First-principles data

InB$_2$N$_2$P (No. 38) by mBJ → computed E$_{gap}$ 1.35 eV
GeSi$_2$N$_4$ (No. 11), (001) biaxial strain, ε = -1.2% by GFN1-xTB (tight binding) → computed E$_{gap}$ 3.78 eV
Fe$_6$CoPdNi$_2$ (No. 99), uniaxial strain ε = +3% along [100] by PBEsol → computed E$_{gap}$ 0.00 eV
Pb$_2$BiTaO$_6$ (No. 38) by PBEsol → computed E$_{gap}$ 1.46 eV